First-principles data

Calculations on BaTeS2 in P-421m with r2SCAN+rVV10 yield an atomic volume of 27 Å3/atom.
With r2SCAN+rVV10, we obtain for ScZn2 in P6/mmm an atomic volume of 17 Å3/atom.
Calculations on Rb2PbGeBr6 in Pc with DFT-PBE yield an atomic volume of 39 Å3/atom.
With DFT (LDA), we obtain for Mg2PdIn in F-43m an atomic volume of 17 Å3/atom.
With DFT-r2SCAN, we obtain for CsRaF3 in R3c an atomic volume of 26 Å3/atom.
Calculations on HgOs3O9 in P-3m1 with DFT-r2SCAN yield an atomic volume of 13 Å3/atom.
With r2SCAN+rVV10, we obtain for BaHSI in P63mc an atomic volume of 33 Å3/atom.
With DFT-r2SCAN, we obtain for V5Ni3P4 in Pm an atomic volume of 12 Å3/atom.